With PBEsol, we obtain for Sc2PCl2 in P-3m1 a phonon-limited resistivity along the most conductive direction at 300 K of 16.96 uOhm cm, an electrical resistivity anisotropy ratio (max/min) of 137.56, a phonon-limited electrical resistivity at 77 K from the Ziman formula of 2.74 uOhm cm, a phonon-limited TCR at 300 K of 0.391 % per K, a τ_Drude(300 K) of 16.9 fs and a plasma frequency (PBEsol) of 3.37 eV.

Calculations on Mg2Ni3Si in R-3m with PBEsol yield a phonon-limited resistivity along the most conductive direction at 300 K of 7.20 uOhm cm, an electrical resistivity anisotropy ratio (max/min) of 3.52, a phonon-limited electrical resistivity at 77 K from the Ziman formula of 1.47 uOhm cm, a phonon-limited TCR at 300 K of 0.39 % per K, a τ_Drude(300 K) of 28.3 fs and a plasma frequency (PBEsol) of 3.54 eV.

Calculations on Hf2CSe MAX phase with PBEsol yield a phonon-limited resistivity along the most conductive direction at 300 K of 11.45 uOhm cm, an electrical resistivity anisotropy ratio (max/min) of 1.63 and a line resistivity at 8 nm linewidth and 300 K (square cross-section) of 41.1 uOhm cm.

With PBEsol, we obtain for AlRhTh in P-62m a phonon-limited resistivity along the most conductive direction at 300 K of 26.19 uOhm cm, an electrical resistivity anisotropy ratio (max/min) of 2.03, a phonon-limited electrical resistivity at 77 K from the Ziman formula of 7.43 uOhm cm, a phonon-limited TCR at 300 K of 0.35 % per K, a τ_Drude(300 K) of 11.4 fs and a plasma frequency (PBEsol) of 3.30 eV.

Calculations on Ni2YbGeP in I4mm with r²SCAN yield a phonon-limited resistivity along the most conductive direction at 300 K of 12.53 uOhm cm, an electrical resistivity anisotropy ratio (max/min) of 1.80, a r2SCAN electron-phonon resistivity at 77 K in the Ziman approximation of 2.79 uOhm cm, a temperature coefficient of the phonon-limited resistivity at 300 K in r2SCAN of 0.37 % per K, a Drude momentum relaxation time at T = 300 K calculated with r²SCAN of 16.0 fs and a r2SCAN plasma frequency of 4.15 eV.

Calculations on KLu2Au3 in P4/mmm with PBEsol yield a phonon-limited resistivity along the most conductive direction at 300 K of 27.88 uOhm cm, an electrical resistivity anisotropy ratio (max/min) of 3.88, a phonon-limited electrical resistivity at 77 K from the Ziman formula of 8.59 uOhm cm, a phonon-limited TCR at 300 K of 0.34 % per K, a τ_Drude(300 K) of 7.8 fs and a plasma frequency (PBEsol) of 4.11 eV.

Calculations on LaIn3 in Pm-3m with PBEsol yield a phonon-limited resistivity along the most conductive direction at 300 K of 16.00 uOhm cm, an electrical resistivity anisotropy ratio (max/min) of 1.00 and a line resistivity at 8 nm linewidth and 300 K (square cross-section) of 31.8 uOhm cm.

With PBEsol, we obtain for Pt2In3 in P-3m1 a phonon-limited resistivity along the most conductive direction at 300 K of 8.38 uOhm cm, an electrical resistivity anisotropy ratio (max/min) of 1.84, a phonon-limited electrical resistivity at 77 K from the Ziman formula of 2.07 uOhm cm, a phonon-limited TCR at 300 K of 0.34 % per K, a τ_Drude(300 K) of 17.9 fs and a plasma frequency (PBEsol) of 5.25 eV.

Calculations on HfH (hafnium monohydride) in P4_2/mmc with PBEsol yield a phonon-limited resistivity along the most conductive direction at 300 K of 14.30 uOhm cm, an electrical resistivity anisotropy ratio (max/min) of 2.46, a phonon-limited electrical resistivity at 77 K from the Ziman formula of 4.59 uOhm cm, a phonon-limited TCR at 300 K of 0.35 % per K, a τ_Drude(300 K) of 12.7 fs and a plasma frequency (PBEsol) of 4.04 eV.

With PBEsol, we obtain for CaMg2 in Fd-3m a phonon-limited resistivity along the most conductive direction at 300 K of 10.41 uOhm cm, an electrical resistivity anisotropy ratio (max/min) of 1.00, a phonon-limited electrical resistivity at 77 K from the Ziman formula of 1.53 uOhm cm, a phonon-limited TCR at 300 K of 0.36 % per K, a τ_Drude(300 K) of 17.3 fs and a plasma frequency (PBEsol) of 5.21 eV.

Calculations on PaRhGa2 in Cmcm with PBEsol yield a phonon-limited resistivity along the most conductive direction at 300 K of 34.09 uOhm cm, an electrical resistivity anisotropy ratio (max/min) of 2.49, a phonon-limited electrical resistivity at 77 K from the Ziman formula of 9.46 uOhm cm, a phonon-limited TCR at 300 K of 0.35 % per K, a τ_Drude(300 K) of 28.4 fs and a plasma frequency (PBEsol) of 1.84 eV.

Calculations on La2ThAl in Cmcm with PBEsol yield a phonon-limited resistivity along the most conductive direction at 300 K of 140.50 uOhm cm, an electrical resistivity anisotropy ratio (max/min) of 1.44, a phonon-limited electrical resistivity at 77 K from the Ziman formula of 39.85 uOhm cm, a phonon-limited TCR at 300 K of 0.34 % per K, a τ_Drude(300 K) of 3.0 fs and a plasma frequency (PBEsol) of 3.09 eV.

Calculations on Sn4AgCuNi2 in P-3m1 with PBEsol yield a phonon-limited resistivity along the most conductive direction at 300 K of 6.75 uOhm cm, an electrical resistivity anisotropy ratio (max/min) of 2.55, a phonon-limited electrical resistivity at 77 K from the Ziman formula of 1.58 uOhm cm, a phonon-limited TCR at 300 K of 0.35 % per K, a τ_Drude(300 K) of 14.2 fs and a plasma frequency (PBEsol) of 6.38 eV.

Calculations on SrPtSb-type PtBaAs with r²SCAN yield a phonon-limited resistivity along the most conductive direction at 300 K of 37.58 uOhm cm, an electrical resistivity anisotropy ratio (max/min) of 15.77, a r2SCAN electron-phonon resistivity at 77 K in the Ziman approximation of 11.92 uOhm cm, a temperature coefficient of the phonon-limited resistivity at 300 K in r2SCAN of 0.34 % per K, a Drude momentum relaxation time at T = 300 K calculated with r²SCAN of 4.6 fs and a r2SCAN plasma frequency of 4.41 eV.

With PBEsol, we obtain for CaAg5P in P4/nmm a phonon-limited resistivity along the most conductive direction at 300 K of 5.20 uOhm cm, an electrical resistivity anisotropy ratio (max/min) of 19.04, a phonon-limited electrical resistivity at 77 K from the Ziman formula of 1.42 uOhm cm, a phonon-limited TCR at 300 K of 0.351 % per K, a τ_Drude(300 K) of 46.1 fs and a plasma frequency (PBEsol) of 3.74 eV.

With PBEsol, we obtain for Zn2Sr2Br in P6_3/mmc a phonon-limited resistivity along the most conductive direction at 300 K of 20.92 uOhm cm, an electrical resistivity anisotropy ratio (max/min) of 95.18, a phonon-limited electrical resistivity at 77 K from the Ziman formula of 6.13 uOhm cm, a phonon-limited TCR at 300 K of 0.35 % per K, a τ_Drude(300 K) of 13.1 fs and a plasma frequency (PBEsol) of 3.46 eV.